r²SCAN on r²SCAN+rVV10 geometries gives an O atom (in C6H20GeHfN3O3; bonded to Ge and Hf; accepting an H bond from O) of the adsorbed product of the step Ge-O-H* + Hf(NMe2)4 → Ge-O-Hf(NMe2)3* + HNMe2 (earlier: GeCl4 binds at O-H and loses Cl as HCl, then H2O replaces the grafted group's Cl with OH, releasing HCl (three times)) on α-cristobalite SiO2(101) with 4.9 single silanols per nm² (coverage 0.61 per nm²) (remark: the product may have lower forms) a Bader effective charge of oxygen in the ground state of -1.29 e, a final-state Bader charge of O, including the core-hole charge of -0.77 e and a screening electrons gained by the adsorbate with the core hole (Bader count, which overstates charge transfer) of 0.16.